DFT results

[r2SCAN on HSE06 geometries] InGaZnO4 [P2/m], Os on Ga's site, Ga and Zn ordered in rows, charge +2, spin 1/2, about Cs symmetry, nucleus: In with 6 O at 2.15 to 2.28 Å, 3.72 Å from the atom with the most spin (remark: the isotropic part lacks core polarization): isotropic ¹¹⁵In hyperfine coupling a = -5.79 MHz, axial ¹¹⁵In hyperfine coupling b (A∥ = a + 2b) = -0.10 MHz